{"compound": "V5Ge3", "space_group": "I4/mcm", "method": "r²SCAN0", "a-axis lattice constant [Å]": 9.836, "lattice constant c [Å]": 4.829, "experiment": "a = 9.55, c = 4.83 Å (W5Si3 type)"}